Y3MnAl3Si2 (P-62m) by PBEsol+DMFT (remark: not the ground state) → theoretical band gap 0.00 eV
(001) Rh$_2$Mo surface (Pnma), 4.1 Å film by r²SCAN+SOC → theoretical band gap 0.00 eV; vs measured: bulk Rh2Mo (ε, hexagonal, P63/mmc): band gap 0 eV (a metal, no gap)
Pt$_8$Mg (I4/mmm) by PBEsol → theoretical band gap 0.00 eV
CdBaCs$_2$As$_2$ (P$\bar{4}$m2) by PBEsol+D3 (remark: doubtful: the gap is so narrow that the bands may be crossed or inverted) → theoretical band gap 0.12 eV
(110) Cu$_7$Ag$_3$ surface (P4mm), 7.7 Å film by LDA → theoretical band gap 0.00 eV
AlTi$_2$, (010) slab, about 9 Å thick, with In for the outermost Al by PBEsol → theoretical band gap 0.00 eV
(100) V$_5$Ti surface (Cmmm), 4.3 Å film by HSEsol → theoretical band gap 0.00 eV
Zn$_3$Ru, (100) slab, about 7 Å thick, with Ag for the outermost Zn by r2SCAN → theoretical band gap 0.00 eV
CoRh$_2$Ir$_8$ (C2/m) by PBEsol+DMFT → theoretical band gap 0.00 eV
(100) Be$_4$B surface (P4/nmm), 5.0 Å film by HSE06 → theoretical band gap 0.00 eV
AlSiS$_3$ (P$\bar{3}$1m) by DD-r²SCANH → theoretical band gap 3.66 eV
In2GeSTe2 (I4mm), (100) surface, 8.4 Å film by HSE06 → theoretical band gap 0.33 eV
(110) AlCuIrTi surface (F$\bar{4}$3m), 10.7 Å film by r²SCAN+D3(BJ)-ATM → theoretical band gap 0.00 eV
Y2Pt2Sn (P4/mbm) by HISS+SOC → theoretical band gap 0.00 eV
Y$_3$PAs$_2$ (C2/m) by r²SCAN+D3(BJ) → theoretical band gap 0.00 eV
AlPrGe (I4$_1$md) by HSE06 → theoretical band gap 0.00 eV
LaYGa2 (P4/mmm), (110) surface, 20.5 Å film by HSE06 → theoretical band gap 0.00 eV
(11$\bar{2}$0) Mo$_5$Ta surface (P$\bar{3}$m1), 4.5 Å film by PBEsol → theoretical band gap 0.00 eV
(110) SnIrMnTi surface (F$\bar{4}$3m), 6.5 Å film by HSE06 (remark: doubtful) → theoretical band gap 0.00 eV
CuBa$_2$O$_3$ (Immm) by HSE06 → theoretical band gap 0.00 eV
V2CuGa (P21/m), (010) surface, 4.7 Å film by HISS → theoretical band gap 0.00 eV
AlAg$_3$ (R$\bar{3}$m) by PBEsol → theoretical band gap 0.00 eV
(100) Al$_3$GaInP$_5$ surface (Imm2), 7.8 Å film by HSE06 → theoretical band gap 1.93 eV
(100) PdCo$_3$ surface (I4/mmm), 7.2 Å film by HSE06 → theoretical band gap 0.00 eV